Computed values

With PBEsol+SOC, we obtain for Cd<sub>5</sub>NiO<sub>6</sub> in C2/m, #12 a total magnetic moment per atom of 0.17 μB per atom.
Calculations on LiRuF<sub>6</sub> in R-3, #148 with r²SCAN+SOC yield a total magnetic moment per atom of 0.37 μB per atom.
With LDA, we obtain for InMnVH<sub>6</sub> in P312, #149 a total magnetic moment per atom of 0.00 μB per atom.
With AM05, we obtain for Cs<sub>2</sub>MoOBr<sub>5</sub> in I4mm, #107 (under biaxial strain of +3% in the (001) plane) a total magnetic moment per atom of 0.11 μB per atom.
With r²SCAN+rVV10+SOC, we obtain for ZrVS<sub>3</sub>Te in P3m1, #156 a total magnetic moment per atom of 0.19 μB per atom.
With r²SCAN+SOC, we obtain for ScFeO<sub>3</sub> in R-3c, #167 a total magnetic moment per atom of 1.00 μB per atom.
Calculations on TiHg in P4/mmm, #123 with OFR2 yield a total magnetic moment per atom of 0.52 μB per atom.
Calculations on Ca<sub>2</sub>RuZnO<sub>6</sub> in I4/m, #87 with r2SCAN yield a total magnetic moment per atom of 0.20 μB per atom.